| Formula | Space group | Case | Functional | Remark | Result |
|---|---|---|---|---|---|
| self-trapped holes (a peroxide at charge +2) in amorphous In-Ga oxide (In:Ga = 1:5) | - | - | HSE06 (relaxed in HSE06) | a learned potential made the glass; not checked against measurements, and a related check on crystals missed | standard deviation over sites at the top of the valence band of the effective correlation energy U 0.24 eV |
| tetragonal strontium titanate | - | chromium replacing titanium (Cr(Ti)), charge +1, spin 1/2, about C1 symmetry, nucleus: Sr with 12 O at 2.65 to 2.95 Å, 3.31 Å from the atom with the most spin | PBEsol on HSE06 geometries | some of the distortion may be the host's own | ⁸⁷Sr QCC (eQV_zz/h) 7.20 MHz; local spin population from Voronoi analysis 0.002 electrons |
| W | Pm-3n | Re migration by the vacancy mechanism, on W's site, paired with a vacancy of W | RPBE on r²SCAN geometries | the same calculation in r2SCAN missed its lab check on differences between solutes | activation energy of diffusion with equilibrium vacancies 6.38 eV; Ea for diffusion at constant cv 2.91 eV |
| cyclo[C(CH₃)CH₂CH₂CHCH] adsorbate on Si-terminated ZrSi₂(021), Miller indices for c < a < b | - | - | rev-vdW-DF2 | - | q_ads (Bader) -0.63 e; adsorbate-induced work function change, one adsorbate per 0.92 nm² -0.85 eV; upper end of the adsorbate's harmonic vibrational spectrum 3073 cm^-1 |
| *Al(N(CH₃)₂)3 + *RuCl₂(CO)₃ → *Al(N(CH₃)₂)3Cl + *RuCl(CO)₃ step over the Al–Ru-terminated RuAl (110) facet | - | - | harmonic transition-state theory on RPBE//rev-vdW-DF2 | the saddle is only one stage's, and another may be higher; a much lower path may exist; DFT didn't follow the whole path | 200 °C forward rate constant per site at unit coverages, log10(k/s⁻¹) -18.8; 300 °C forward rate constant per site at unit coverages, log10(k/s⁻¹) -13.2; 400 °C forward rate constant per site at unit coverages, log10(k/s⁻¹) -9.2; log10 of the reverse reaction rate per site in s⁻¹ at unit coverages and 300 °C -12.3 |
| amorphous Si₂N₂O surface with NH₂, OH and NH densities of 1.7, 3.4 and 3.4 nm⁻², respectively | - | Zr atom (bonded to 4 Cl, and to 2 N of the surface) of intact adsorbed ZrCl4, at a coverage of 0.85/nm² | PBEsol ΔSCF on r²SCAN+rVV10 geometries | its lab check passed, but had no case like this; one small patch, and a learned potential made the glass; the surface is metastable, as it has a lower form; its calibration, in a metal, may not carry over; less sure for a transition metal in a compound | BE(Zr 3d5/2) relative to E_vac of the surface prior to adsorption (single-line experimental calibration) 186.96 eV |
| fluorinated monoclinic HfO2(001), with 7.6 bridging F per nm² | - | F atom (bonded to N; one of 3 alike) of intact adsorbed NF3, coverage 0.95 per nm² | r²SCAN+rVV10 | one of several forms of this termination; the surface is metastable, as it has a lower form; at best metastable, as a reacted form is lower | internuclear distance of the fluorine-nitrogen bond 1.36 Å; height above the topmost non-hydrogen atom of the adsorbate-free surface 1.8 Å |
| alpha-alumina | #167 | defect pair of chlorine replacing oxygen and nitrogen replacing oxygen (Cl(O)–N(O)), charge +1, spin 1/2, about C1 symmetry, nucleus: Al with 4 O at 1.75 to 2.13 Å, 1 N at 2.02 Å and 1 Cl at 2.15 Å, 2.02 Å from the atom with the most spin | PBEsol on HSE06 geometries | the isotropic part lacks core polarization | isotropic component of the aluminum-27 hyperfine interaction 3.83 MHz; b(²⁷Al) = (A∥ − A_iso)/2 2.69 MHz |
| bixbyite In2O3 | Ia-3 | Te on O's site, net spin 0 μB at charge +4 and 1 μB at charge +3 | DFT-HSE06 | it has rearranged away from the named sites; one charge is never the lowest (negative U); the host also self-traps holes; such barriers missed their lab check, and real ones can be far lower | classical hole-capture energy barrier from the crossing of the configuration-coordinate curves, initial charge +3 0.18 eV |
| zinc-blende cadmium telluride | - | defect pair of an interstitial hydrogen atom and an interstitial hydrogen atom (Hᵢ–Hᵢ), charge 0, D2d symmetry, local vibrational mode: the 3rd highest of 5, mainly a rattling of the whole H2 molecule | HSE06 at r²SCAN's lattice | - | harmonic frequency calculated in the 64-atom host supercell with one k-point 429 cm^-1 |
| C | Fd-3m | Be on C's site next to Mg on C's site, charge 0, spin 1, about C3v symmetry, nucleus: C with 4 C at 1.51 to 1.55 Å, 1.51 Å from the atom with the most spin, mean of 6 alike | DFT-HSE06 | - | A(¹³C) principal value (smallest in magnitude) -2.29 MHz; ¹³C hyperfine tensor eigenvalue with the second-largest absolute value -6.16 MHz; principal ¹³C hyperfine coupling constant of largest magnitude -6.95 MHz; core spin-polarisation contribution to the ¹³C Fermi contact term -0.31 MHz |
| rock-salt PbSe | Fm-3m | interstitial Ar | DD-RSH-CAM | - | nearest-neighbour Ar–Pb distance, charge state 0 3.00 Å |
| LaCl₃(101̄0) surface | - | reaction La* + 3 Cl* + 3 CF3COOH(g) → La vacancy + La(CF3COO)3(g) + 3 HCl(g) at a top La atom (originally bonded to 8 Cl), cell area 1.96 nm² | r²SCAN+rVV10 | this method missed its lab check on which materials etch | ΔE_rxn per atom removed (overall reaction) 4.41 eV |
| CaTiO₃ perovskite (1 W_Ti + 1 Ca vacancy per 8 f.u.) | - | lowest-energy config. found, stress = 0, SG P1, pseudocubic a ≤ b ≤ c | r²SCAN+rVV10 | not checked against measurements; the perovskite cell's tilts and polarity may come from its cation order | mean interoctahedral B–X–B bond angle 155.2 degrees; largest deviation of α, β or γ from 90° 1.0 degrees |
| splitting of surface-bound SiF₂I₂ into surface-bound SiF₂I and one iodine adatom on the molybdenum/silicon-terminated (110) face of tetragonal MoSi₂ | - | - | harmonic transition-state theory on rev-vdW-DF2 | this method missed its lab check on barriers | log10 kf(200 °C) in s⁻¹ 11.8; log10 kf(300 °C) in s⁻¹ 11.9; log10 kf(400 °C) in s⁻¹ 12.0; log10 of the reverse reaction rate per site in s⁻¹ at unit coverages and 300 °C 3.0; log10 of the fraction of gas-phase collisions with the surface that lead to reaction at 300 °C 0.0 |
| Pt₂Si (diplatinum silicide) | #139 | free-standing [100] nanowire (d = 0.45 nm), wire stoichiometry Pt₂Si₂, 4 atoms in the 1D unit cell | RPBE on rescaled r²SCAN geometries | - | broadened density of states at the Fermi level (EF in the band gap) 0.105 states/(eV atom) |
| clean rutile-type GeO₂(110) | - | etch step *GeCl2 + HCl(g) → *GeCl2-Cl + H (on 1 O) (HCl splitting its H-Cl bond; once the site has reacted with 2 HCl), in-plane cell area of 1.07 nm² | HSE06-D3(BJ)//r²SCAN+rVV10 | not checked against measurements; sensitive to the slab's thickness | activation energy Ea with respect to the adsorbed reactant state 1.26 eV; transition-state energy relative to the separated reactants 0.73 eV; largest energy rise from any state to a later one on the reaction profile (overall barrier) 1.26 eV |
| TiN (titanium nitride) | #225 | ordered Cl-for-N substitution (1 per 8 N sites), neutral Ti8N7Cl cell of symmetry Fm-3m, in tension along [100], other stresses relaxed | DFT-r2SCAN | - | d_min(Ti–Cl) at peak stress (neighbor pairs of the unstrained lattice) 2.32 Å; d_max(Ti–Cl) at peak stress over pairs that are neighbors at zero strain 2.90 Å; d_min(Ti–N) at peak stress (neighbor pairs of the unstrained lattice) 1.91 Å; d_max(Ti–N) at peak stress over pairs that are neighbors at zero strain 2.56 Å |
| HfB₂ (hafnium diboride) | #191 | hydrogen diffusing interstitially, without tunneling correction, along the fastest diffusion direction, parallel to the (001) plane, p(H₂) = 1 bar, dilute-solution approximation, compound formation ignored | r²SCAN+rVV10 + harmonic transition-state theory on rescaled r²SCAN geometries and vibrations | not checked against measurements | base-10 logarithm of the permeability in atoms per meter per second at 100 °C -12.8; base-10 logarithm of the permeability in atoms per meter per second at 400 °C 1.2; base-10 logarithm of the permeability in atoms per meter per second at 800 °C 7.7 |
| gaseous WCl5(PMe3) | - | name: pentachloro(trimethylphosphine)tungsten | G0W0@ωB97X-D3(BJ)//ωB97X-D3(BJ) | not checked against measurements | vertical ionization energy from occupied level 1 (counted from the HOMO, degenerate levels as one) 8.0 eV; vertical ionization energy from occupied level 2 (counted from the HOMO, degenerate levels as one) 10.0 eV; vertical ionization energy from occupied level 3 (counted from the HOMO, degenerate levels as one) 10.5 eV; vertical ionization energy from occupied level 4 (counted from the HOMO, degenerate levels as one) 10.8 eV; vertical ionization energy from occupied level 5 (counted from the HOMO, degenerate levels as one) 11.1 eV; vertical ionization energy from occupied level 6 (counted from the HOMO, degenerate levels as one) 11.3 eV |
| amorphous In-Ga-Zn oxide (In:Ga:Zn = 4:1:1) | - | O atom (neighbours Ga at 1.89 Å (which has 5 O), In at 2.27 Å (5 O), In at 2.28 Å (6 O), In at 2.34 Å (7 O)), defect-free, quenched sample 6, 1 eV broadening, energy scale calibrated to ZnO's measured peak | LAK with a full core hole on r²SCAN geometries | such values missed their lab check; a learned potential made the glass | O K-edge onset energy (σ = 0.25 Mb) 531.93 eV; O K-edge absorption centroid position in the 528–548 eV window 538.33 eV; location of the 1st of 2 maxima in the O K-edge absorption cross-section 533.7 eV; E_peak (O K-edge XAS, 2nd of 2 peaks) 537.7 eV |
| diffusion of the pair of substitutional Sb and a vacancy on Si sites along the coincidence interface of tetragonal WSi2(110) with Ti-terminated TiN(111) | - | domain-matched at 4:9 surface unit cells, 0.2° twist, TiN carrying strains of 1.2% and 0.4% | DFT-r2SCAN | this method missed its lab check; an idealized interface | E_segr vs the same defect in bulk WSi₂ (<0 = bound) -1.11 eV |
| Zr at the coincidence interface of Rh(111) with Si-terminated 3C-SiC(111) | - | substituting on the most open Rh site, one solute atom per 0.75 nm², matched at 4:3 surface cells, rotated by 30°, SiC strained by 0.7% and 0.7% | DFT-r2SCAN | not checked against measurements; an idealized interface, with no sites tried inside the SiC | energy of the segregated solute minus that of the solute on a substitutional site in bulk Rh 1.03 eV |
| alpha-quartz silica | - | defect pair of hafnium replacing silicon and phosphorus replacing silicon (Hf(Si)–P(Si)), charge 0, spin 1/2, about C1 symmetry, nucleus: Si with 4 O at 1.61 to 1.62 Å, 3.04 Å from the atom with the most spin | PBEsol on HSE06 geometries | this charge is never the stable one; the isotropic part lacks core polarization | ²⁹Si isotropic hf coupling (Axx + Ayy + Azz)/3 -40.3 MHz; ²⁹Si anisotropic HFCC A_aniso (A∥ = A_iso + 2A_aniso) -3.20 MHz |
| Mg/Ta-substituted SrZrO₃ in the perovskite structure (1 Zr-site Mg and 2 Zr-site Ta per 8 f.u.) | - | zero-stress geometry in P1̄, lowest-energy atomic arrangement found, axes chosen so that apc ≤ bpc ≤ cpc | r²SCAN+rVV10 | this method missed its lab check | frequency of the soft mode polarized along a 164 cm^-1; soft-mode frequency along the b axis 145 cm^-1; ω_soft (E ∥ c) 139 cm^-1; soft-mode fraction of the ionic dielectric constant along a 0.13; b-axis soft-mode contribution normalized to the b-axis ionic dielectric constant 0.16; soft-mode fraction of the ionic dielectric constant along c 0.15 |
| wurtzite ZnO | P63mc | Pt on Zn's site, net spin 1 μB at charge +1 and 0 μB at charge 0 | HISS | the spin is unsure | generalized coordinate change ΔQ, charge states +1/0 3.49 amu^½ Å; maximum ionic displacement between the +1 and 0 charge states 0.36 Å |
| TiSi₂ (titanium disilicide) | #63 | silver replacing titanium (Ag(Ti)) | DFT-r2SCAN | not checked against measurements | Ag impurity formation energy, referenced to bulk Ag and bulk Ti 4.78 eV |
| a free-standing (11-20) film of 8 cation layers cut from hexagonal (P-3m1) La2O3 | - | indexed on a 3.9 × 3.9 × 6.1 Å cell, with 2 H2O taken up on each face per 41 Å² cell | r²SCAN+rVV10 | this method missed its lab check | E_surf (mean of both faces, relative to the crystal and free H2O at 0 K) 0.0 J m-2; adsorption energy per H₂O relative to the bare film (negative if favorable) -1.730 eV |
| Si₄O₅N₂/Si(001) | - | added O atom (bonded to 2 Si at 1.58 to 1.78 Å with an angle of 127°; 3.3 Å into the amorphous Si4O5N2 from the interface) at a Si dangling bond (backed by two N and one O) with added O (charge -1; 2.7 Å into the amorphous Si4O5N2 from the interface) in a stack | PBEsol ΔSCF on HSE06 geometries | atoms' shifts narrowly missed their lab check; one small model of the interface | ΔBE(O 1s) vs. the interior mean of defect-free amorphous Si₄O₅N₂ -2.16 eV; initial-state O 1s CLS vs. the mean line of the defect-free a-Si₄O₅N₂ interior -1.91 eV; screening contribution to the O 1s binding-energy shift with respect to the average inside the a-Si₄O₅N₂ without the defect -0.25 eV |
| magnesium interstitial in amorphous Cu₅₀Zr₅₀ | - | initial guess: largest voids, structure relaxed, mean across sites | DFT-r2SCAN | not checked against measurements; a learned potential made the glass | solution energy referenced to bulk Mg 0.82 eV; saddle-point solution energy of the lowest-barrier hop vs. bulk Mg 1.55 eV |
| amorphous In-Zn-O with In:Zn = 1:1 | - | O atom (bonded to 2 In and 2 Zn; 2.99 Å from the defect) at an O vacancy holding one H (charge -1; as H on metal; the missing O was bonded to 1 In and 3 Zn; nearest metals Zn at 2.2 Å, Zn at 2.2 Å, Zn at 2.2 Å, In at 2.3 Å and Zn at 2.7 Å) | DFT-r2SCAN | such values missed their lab check; a learned potential made the glass; it may ionize in a larger cell; metals trap two of the electrons, and in HSE06 such forms are almost never as stable as charge +1 | ¹⁷O quadrupole coupling C_Q (eQV_zz/h) 0.87 MHz; electric field gradient asymmetry parameter 0.78 |
| β-silicon carbide | - | sodium replacing carbon (Na(C)), spin-1/2 defect with net charge +2, Na in an off-center position | r²SCAN + T-matrix | not checked against measurements; the defect's scattering is probably a little low; a charged defect's resonance can depend on the cell's size; leaves out scattering by the defect's spin or reorientation; rough, as an atom is too loosely held to be harmonic | lowest resonant phonon-scattering frequency, sharp or broad, from the scattering phase shifts 1.7 THz |